Computed values

Calculations on BaCaZnNSb (space group P21/m) with DFT (PBEsol) yield a mixing enthalpy with respect to P21/m Ca$_{2}$ZnNSb and P21/m Ba$_{2}$ZnNSb of -14.78 meV atom⁻¹.

Calculations on Ba$_{3}$CaN$_{2}$Sb$_{2}$Zn$_{2}$ (space group Pm, #6) with optB88-vdW (remark: doubtful: it includes the strain energy of another functional's geometry) yield a mixing enthalpy with respect to P21/m Ca$_{2}$ZnNSb and P21/m Ba$_{2}$ZnNSb of 16.97 meV atom⁻¹.